Relaxed structures from a DFT study of Mg on In's site at the P core of the 90° Shockley partial in InP (F-43m)

They can include metastable forms and reference structures, such as a clean host or a free molecule. Learned potentials proposed many of the starting structures, and made any amorphous part.

The defect in the dipole's cell (In287MgP288, charge -1), relaxed in r2SCAN:
576
Lattice="20.4103 -20.5032 0.021 22.9027 20.5032 -0.0398 0 0 16.707" pbc="T T T"
P 11.416 -10.666 0.022
P 21.133 -7.263 0.004
In 30.724 -6.453 0.001
In 8.951 -6.364 0.016
In 23.546 -6.401 -0.001
P 30.774 -3.873 0.001
P 37.69 -3.931 -0.004
P 8.852 -3.81 0.014
P 23.696 -3.838 -0.004
In 3.963 -2.976 0.006
In 18.933 -2.987 -0.005
In 1.106 0.429 0.002
In 8.185 0.409 0.034
P 36.876 2.936 -0.006
P 22.074 2.989 -0.012
In 17.377 3.901 -0.007
In 24.491 3.865 -0.014
P 17.44 6.443 0.002
P 24.6 6.421 -0.007
P 31.882 6.363 0.04
In 19.83 7.282 -0.006
In 27.019 7.268 0
In 34.306 7.253 -0.006
P 12.646 9.786 -0.017
P 19.84 9.833 0.002
P 27.053 9.829 -0.006
In 15.035 10.626 0.032
In 22.234 10.694 -0.01
In 29.472 10.687 0.008
P 29.44 13.249 -0.015
P 22.183 13.252 -0.016
In 17.39 14.023 -0.003
In 24.586 14.106 -0.022
In 19.633 17.492 -0.032
P 3.531 -0.439 0.066
In 31.865 3.782 0.114
P 15.013 13.174 0.091
In 14.547 0.593 0.194
In 33.175 -3.1 0.279
P 33.93 -0.622 0.902
In 12.056 0.597 1.461
P 36.003 -0.632 1.742
P 12.754 -3.718 1.927
In 12.673 -6.296 2.029
P 30.05 -0.5 2.006
In 25.393 0.443 1.988
In 40.844 0.448 2.039
P 11.425 3.038 2.011
In 6.757 3.9 2.03
In 13.787 3.941 2.045
In 9.067 7.287 2.026
In 23.222 17.512 2.049
P 22.839 20.059 2.046
P 17.623 -17.506 2.089
In 20.035 -16.646 2.094
P 19.913 -14.093 2.092
P 27.083 -14.057 2.065
In 15.029 -13.266 2.098
In 22.321 -13.239 2.09
P 15.035 -10.686 2.093
P 22.287 -10.683 2.087
P 29.448 -10.676 2.073
In 31.861 -9.898 2.084
In 10.215 -9.761 2.116
In 17.464 -9.824 2.094
In 24.69 -9.819 2.085
P 31.841 -7.361 2.097
P 17.515 -7.258 2.099
P 24.721 -7.265 2.086
P 10.231 -7.175 2.102
In 19.943 -6.405 2.093
In 27.127 -6.427 2.075
P 27.226 -3.865 2.075
P 5.222 -3.814 2.106
P 20.1 -3.844 2.097
In 36.508 -3.149 2.1
In 22.527 -2.969 2.078
In 29.626 -3.049 2.084
In 7.646 -2.911 2.14
In 15.282 -2.928 2.057
P 15.909 -0.442 2.115
P 22.95 -0.427 2.057
In 4.783 0.434 2.13
In 18.282 0.424 2.106
P 4.392 2.979 2.07
P 18.508 2.982 2.081
P 25.71 2.993 2.062
In 35.54 3.72 2.08
In 28.164 3.825 2.072
In 20.9 3.854 2.082
P 35.506 6.318 2.069
P 21.005 6.411 2.084
P 28.243 6.394 2.082
P 13.84 6.472 2.08
In 30.676 7.242 2.133
In 16.244 7.262 2.092
In 23.404 7.281 2.084
P 16.245 9.806 2.115
P 23.437 9.84 2.081
P 30.705 9.824 2.096
In 18.633 10.661 2.093
In 25.846 10.7 2.081
P 18.589 13.214 2.095
P 25.812 13.262 2.071
In 20.971 14.085 2.076
In 28.228 14.13 2.076
P 20.836 16.642 2.057
In 34.222 -6.548 2.221
P 7.236 -0.374 2.252
P 33.032 2.883 2.251
P 34.161 -4.005 2.406
In 32.352 0.409 2.651
P 12.321 -0.418 3.853
In 28.833 0.424 4.038
In 37.078 0.423 3.991
In 11.646 -2.882 4.088
P 26.447 -0.439 4.129
P 39.561 -0.438 4.056
P 14.924 2.97 4.118
P 36.847 2.969 4.149
P 7.875 3.106 4.141
In 39.286 3.838 4.13
In 10.267 3.942 4.11
P 10.256 6.482 4.118
P 24.437 16.65 4.142
In 19.633 17.524 4.133
P 21.228 -17.517 4.181
In 23.629 -16.657 4.183
P 16.275 -14.104 4.18
P 23.508 -14.104 4.178
In 18.697 -13.246 4.179
In 25.905 -13.247 4.172
P 11.419 -10.679 4.195
P 18.677 -10.687 4.177
P 25.855 -10.696 4.174
In 28.256 -9.869 4.168
In 13.833 -9.766 4.172
In 21.093 -9.831 4.176
P 21.14 -7.272 4.174
P 28.245 -7.328 4.174
P 13.859 -7.182 4.151
In 30.66 -6.596 4.188
In 16.31 -6.365 4.182
In 23.548 -6.404 4.171
In 9.031 -6.234 4.194
P 30.636 -4.07 4.167
P 37.7 -3.906 4.203
P 16.432 -3.802 4.189
P 23.687 -3.846 4.166
P 9.066 -3.628 4.199
In 3.938 -2.987 4.184
In 18.901 -2.965 4.178
In 26.096 -2.99 4.162
P 3.537 -0.445 4.174
P 19.365 -0.434 4.234
In 1.133 0.436 4.151
In 14.718 0.399 4.192
In 21.796 0.436 4.176
P 29.356 2.948 4.184
P 22.089 2.989 4.165
In 17.312 3.829 4.162
In 24.506 3.857 4.154
P 17.409 6.387 4.179
P 24.616 6.421 4.165
P 31.878 6.352 4.244
In 19.802 7.248 4.172
In 34.308 7.237 4.164
In 12.654 7.289 4.168
In 27.034 7.283 4.166
P 12.64 9.826 4.174
P 19.829 9.804 4.176
P 27.08 9.853 4.165
In 15.048 10.612 4.211
In 22.222 10.677 4.171
In 29.501 10.736 4.175
P 22.177 13.235 4.163
P 29.509 13.317 4.159
In 17.391 14.039 4.188
In 24.577 14.095 4.157
In 31.849 3.77 4.334
P 15.026 13.152 4.266
In 8.36 0.589 4.38
In 32.924 -3.134 4.49
P 32.252 -0.639 5.129
In 10.846 0.589 5.651
P 30.173 -0.634 5.95
P 36.119 -0.505 6.138
In 40.815 0.432 6.146
In 29.587 -3.134 6.249
In 25.364 0.458 6.247
P 11.431 3.037 6.175
In 20.891 3.84 6.249
In 13.822 3.855 6.221
In 28.13 3.857 6.245
P 13.835 6.409 6.237
In 9.069 7.282 6.221
P 25.803 13.244 6.244
In 20.972 14.093 6.247
In 28.217 14.107 6.241
P 20.833 16.653 6.225
In 23.22 17.524 6.227
P 22.847 20.074 6.193
P 17.599 -17.517 6.262
In 20.018 -16.66 6.267
P 19.902 -14.103 6.27
P 27.083 -14.063 6.274
In 15.07 -13.222 6.268
In 22.313 -13.249 6.268
P 15.051 -10.656 6.256
P 22.278 -10.691 6.267
P 29.449 -10.677 6.263
In 31.856 -9.875 6.291
In 10.217 -9.765 6.282
In 17.479 -9.814 6.263
In 24.681 -9.828 6.262
P 17.528 -7.255 6.255
P 24.707 -7.274 6.263
P 31.839 -7.336 6.297
P 10.231 -7.178 6.279
In 27.115 -6.454 6.273
In 19.953 -6.405 6.26
In 12.671 -6.298 6.264
P 27.19 -3.897 6.262
P 5.201 -3.843 6.263
P 20.106 -3.849 6.254
P 12.742 -3.715 6.269
In 36.5 -3.056 6.277
In 22.532 -2.978 6.258
In 7.613 -2.918 6.264
In 15.25 -2.912 6.3
P 6.991 -0.432 6.314
P 22.956 -0.438 6.262
In 4.623 0.427 6.297
In 18.124 0.431 6.308
P 4.382 2.985 6.257
P 18.485 2.976 6.255
P 25.691 3.005 6.254
In 35.634 3.842 6.279
In 6.758 3.891 6.257
P 21 6.401 6.259
P 28.232 6.418 6.262
P 35.555 6.404 6.254
In 16.228 7.244 6.269
In 23.402 7.267 6.252
In 30.663 7.268 6.307
P 16.241 9.792 6.297
P 23.433 9.828 6.256
P 30.701 9.842 6.271
In 18.631 10.646 6.265
In 25.843 10.684 6.253
P 18.597 13.198 6.264
In 34.231 -6.539 6.372
P 15.662 -0.377 6.417
P 33.216 2.937 6.433
P 34.185 -3.991 6.489
In 33.838 0.456 6.829
P 10.574 -0.435 8.028
In 29.133 0.434 8.194
In 37.355 0.4 8.171
In 25.897 -13.196 8.348
P 13.894 -7.229 8.328
In 16.335 -6.396 8.35
P 16.486 -3.843 8.345
P 23.696 -3.838 8.348
In 11.271 -2.902 8.26
P 19.367 -0.453 8.345
P 39.743 -0.454 8.28
P 26.646 -0.434 8.26
In 21.772 0.439 8.33
P 36.875 2.935 8.347
P 7.933 2.982 8.322
P 22.074 2.989 8.343
P 29.391 2.979 8.31
P 15.002 3.105 8.335
In 10.293 3.897 8.275
In 17.377 3.901 8.349
In 24.49 3.865 8.341
In 39.289 3.852 8.324
P 10.253 6.441 8.302
P 24.6 6.421 8.348
In 12.655 7.249 8.324
In 19.83 7.282 8.349
In 34.306 7.253 8.347
P 12.646 9.783 8.339
P 27.053 9.829 8.348
In 22.234 10.694 8.344
P 29.44 13.249 8.339
P 22.183 13.252 8.339
In 17.389 14.02 8.347
In 24.586 14.106 8.333
P 24.454 16.663 8.315
In 19.634 17.491 8.322
P 21.217 -17.52 8.357
In 23.615 -16.655 8.361
P 16.278 -14.091 8.361
P 23.512 -14.097 8.357
In 18.7 -13.238 8.36
P 11.416 -10.666 8.376
P 18.674 -10.677 8.357
P 25.875 -10.649 8.351
In 13.843 -9.799 8.352
In 21.091 -9.823 8.356
In 28.284 -9.811 8.355
P 21.134 -7.263 8.353
P 28.304 -7.259 8.361
In 30.722 -6.451 8.402
In 8.951 -6.364 8.37
In 23.546 -6.401 8.354
P 30.773 -3.872 8.372
P 37.692 -3.932 8.352
P 8.851 -3.81 8.368
In 3.963 -2.976 8.359
In 18.933 -2.987 8.351
In 26.11 -2.968 8.35
P 3.531 -0.439 8.419
In 1.106 0.429 8.355
In 8.185 0.409 8.387
P 17.44 6.443 8.358
P 31.883 6.362 8.393
In 27.019 7.268 8.354
P 19.84 9.833 8.358
In 15.035 10.627 8.383
In 29.472 10.687 8.361
P 15.011 13.173 8.442
In 14.546 0.593 8.549
In 31.866 3.781 8.468
In 33.174 -3.103 8.652
P 33.929 -0.622 9.26
In 12.056 0.597 9.815
P 36.004 -0.634 10.096
P 12.754 -3.718 10.281
In 25.395 0.442 10.345
P 17.622 -17.507 10.442
In 20.033 -16.647 10.447
P 19.912 -14.094 10.445
P 27.084 -14.059 10.42
In 22.32 -13.239 10.444
P 15.035 -10.686 10.446
P 22.285 -10.684 10.44
P 29.451 -10.674 10.437
In 31.859 -9.859 10.431
In 17.464 -9.824 10.448
In 24.688 -9.817 10.445
P 24.718 -7.264 10.434
In 19.946 -6.406 10.446
In 12.673 -6.295 10.383
P 27.233 -3.871 10.428
P 20.101 -3.845 10.45
In 22.53 -2.972 10.434
In 15.283 -2.927 10.412
P 30.053 -0.497 10.357
P 22.952 -0.429 10.411
In 40.843 0.447 10.393
P 4.391 2.978 10.423
P 11.425 3.038 10.366
P 18.508 2.982 10.436
P 25.711 2.992 10.416
In 35.54 3.72 10.434
In 28.165 3.825 10.427
In 6.756 3.9 10.384
In 13.786 3.944 10.4
In 20.9 3.854 10.437
P 35.507 6.319 10.422
P 21.005 6.411 10.439
P 28.243 6.394 10.435
P 13.838 6.476 10.436
In 9.066 7.296 10.383
In 16.24 7.266 10.446
In 23.404 7.281 10.438
P 23.436 9.84 10.436
P 30.706 9.824 10.45
In 18.628 10.662 10.447
In 25.845 10.7 10.435
P 18.583 13.215 10.449
P 25.812 13.261 10.425
In 20.966 14.085 10.43
In 28.227 14.13 10.43
P 20.836 16.642 10.411
In 23.222 17.511 10.402
P 22.838 20.058 10.399
In 15.029 -13.266 10.451
In 10.215 -9.76 10.469
P 17.517 -7.258 10.452
P 31.821 -7.348 10.472
P 10.231 -7.174 10.456
In 27.133 -6.44 10.471
P 5.222 -3.814 10.459
In 36.504 -3.152 10.456
In 29.638 -3.049 10.481
In 7.646 -2.912 10.494
P 15.909 -0.442 10.47
In 4.782 0.433 10.484
In 18.282 0.425 10.46
In 30.676 7.241 10.486
P 16.24 9.81 10.47
In 34.188 -6.562 10.569
P 7.236 -0.375 10.605
P 33.033 2.884 10.605
P 34.165 -4.013 10.767
In 32.351 0.411 11.012
P 12.321 -0.418 12.207
In 37.077 0.423 12.345
In 11.646 -2.882 12.441
P 39.561 -0.438 12.41
In 28.836 0.424 12.393
P 21.226 -17.519 12.534
In 23.627 -16.659 12.536
P 16.275 -14.105 12.533
P 23.505 -14.108 12.532
In 18.697 -13.247 12.532
In 25.902 -13.247 12.525
P 11.42 -10.678 12.548
P 18.676 -10.688 12.53
P 25.854 -10.703 12.527
In 13.834 -9.766 12.525
In 21.092 -9.832 12.529
In 28.243 -9.828 12.521
P 21.14 -7.273 12.528
P 28.284 -7.313 12.527
P 13.86 -7.182 12.505
Mg 30.666 -6.604 12.545
In 16.312 -6.365 12.536
In 23.551 -6.409 12.525
In 9.03 -6.234 12.547
P 30.637 -4.119 12.514
P 23.691 -3.85 12.519
P 16.434 -3.802 12.543
In 3.937 -2.988 12.538
In 18.903 -2.967 12.531
In 26.104 -2.998 12.514
P 3.537 -0.446 12.528
P 26.451 -0.444 12.483
In 1.132 0.434 12.504
In 14.718 0.401 12.546
In 21.798 0.434 12.53
P 29.358 2.949 12.538
P 14.923 2.972 12.472
P 22.09 2.987 12.518
P 36.846 2.97 12.503
P 7.875 3.105 12.494
In 17.311 3.832 12.516
In 39.285 3.838 12.484
In 10.266 3.945 12.464
In 24.507 3.856 12.508
P 17.406 6.39 12.533
P 24.617 6.42 12.518
P 10.255 6.483 12.472
In 34.309 7.238 12.517
In 12.649 7.304 12.521
In 19.8 7.25 12.526
In 27.035 7.282 12.52
P 12.629 9.836 12.527
P 19.825 9.806 12.53
P 27.08 9.852 12.518
In 22.219 10.677 12.524
In 29.501 10.736 12.529
P 22.174 13.235 12.517
P 29.509 13.317 12.512
In 17.377 14.039 12.541
In 24.574 14.094 12.511
P 24.436 16.65 12.495
In 19.632 17.524 12.487
P 37.702 -3.906 12.558
P 9.066 -3.628 12.552
P 19.366 -0.435 12.588
P 31.879 6.353 12.597
In 15.034 10.622 12.564
P 15.014 13.159 12.618
In 8.36 0.589 12.734
In 31.85 3.772 12.688
In 32.89 -3.146 12.84
P 32.251 -0.634 13.488
In 10.845 0.59 14.004
P 30.175 -0.631 14.307
P 36.119 -0.502 14.492
In 40.815 0.432 14.5
P 11.431 3.038 14.528
P 22.847 20.074 14.547
P 17.598 -17.517 14.615
In 20.017 -16.661 14.62
P 19.901 -14.104 14.623
P 27.084 -14.064 14.626
In 15.071 -13.221 14.622
In 22.312 -13.25 14.621
P 15.052 -10.655 14.61
P 22.276 -10.693 14.621
P 29.453 -10.671 14.604
In 10.217 -9.764 14.635
In 17.48 -9.814 14.617
In 24.679 -9.826 14.608
In 31.855 -9.834 14.647
P 17.529 -7.255 14.61
P 24.702 -7.275 14.621
P 31.831 -7.318 14.629
P 10.231 -7.178 14.632
In 27.12 -6.47 14.584
In 19.956 -6.405 14.614
In 12.672 -6.298 14.617
P 27.194 -3.905 14.616
P 5.201 -3.843 14.616
P 20.108 -3.85 14.608
P 12.743 -3.715 14.623
In 29.596 -3.143 14.558
In 36.492 -3.056 14.626
In 22.535 -2.981 14.609
In 7.613 -2.918 14.618
P 22.959 -0.44 14.615
In 25.367 0.456 14.598
P 4.382 2.984 14.611
P 18.485 2.977 14.608
P 25.693 3.004 14.607
In 20.891 3.84 14.602
In 35.636 3.845 14.633
In 6.757 3.892 14.61
In 13.82 3.86 14.574
In 28.131 3.856 14.599
P 13.832 6.414 14.589
P 21 6.401 14.611
P 28.233 6.417 14.617
P 35.556 6.406 14.608
In 16.225 7.249 14.623
In 9.068 7.293 14.571
In 23.402 7.267 14.605
P 16.236 9.796 14.648
P 23.433 9.828 14.609
P 30.701 9.842 14.624
In 18.626 10.648 14.618
In 25.843 10.684 14.606
P 18.591 13.199 14.617
P 25.802 13.244 14.597
In 20.967 14.093 14.601
In 28.216 14.107 14.594
P 20.832 16.653 14.579
In 23.219 17.523 14.581
In 34.206 -6.55 14.733
In 15.251 -2.912 14.653
P 6.991 -0.432 14.668
In 4.623 0.427 14.651
In 18.124 0.431 14.66
In 30.663 7.268 14.661
P 34.184 -3.993 14.833
P 15.662 -0.377 14.769
P 33.218 2.943 14.788
In 33.837 0.461 15.178
P 10.574 -0.435 16.381
In 29.136 0.432 16.54
In 37.356 0.401 16.523
In 11.271 -2.901 16.613
P 39.744 -0.454 16.634
P 26.648 -0.433 16.614
In 10.293 3.898 16.627
P 21.217 -17.52 16.71
In 23.616 -16.655 16.714
P 16.279 -14.091 16.715
P 23.512 -14.097 16.709
In 18.701 -13.237 16.714
In 25.898 -13.196 16.697
P 18.674 -10.677 16.711
P 25.875 -10.649 16.7
In 13.843 -9.799 16.706
In 21.091 -9.823 16.708
In 28.284 -9.81 16.689
P 28.305 -7.258 16.7
P 13.894 -7.229 16.681
In 16.335 -6.396 16.703
P 16.486 -3.843 16.698
In 26.109 -2.967 16.689
P 19.367 -0.453 16.697
In 21.772 0.439 16.681
P 7.933 2.983 16.676
P 29.392 2.978 16.667
P 15.002 3.105 16.686
In 39.29 3.853 16.678
P 10.253 6.442 16.651
In 12.655 7.251 16.678
P 24.454 16.663 16.668
